Calculated properties

crystal & case & method & remark & log10[uptake rate on Cu(111) / uptake rate on Si$_{3}$N$_{4}$] at 150 °C & log10[uptake rate on Cu(111) / uptake rate on Si$_{3}$N$_{4}$] at 250 °C & log10[uptake rate on Cu(111) / uptake rate on Si$_{3}$N$_{4}$] at 350 °C \\
\hline
bare Cu(111) vs. amorphous Si$_{3}$N$_{4}$ (4.3 nm⁻² NH$_{2}$, 4.3 nm⁻² NH) & initial uptake of tetrakis(dimethylamido)zirconium with no inhibitor, partial pressure of the precursor: 10 Pa & transition-state theory on r2SCAN+rVV10 (no better than guessing on published processes) & this method missed its lab check on sticking probabilities; first steps on ideal surfaces, not a film's selectivity; one patch of a glass that a learned potential made; the slab has a lower form; this approach missed its lab check on selectivity; uptake on Cu(111) may be too high & 0.3 & 1.6 & 3.0 \\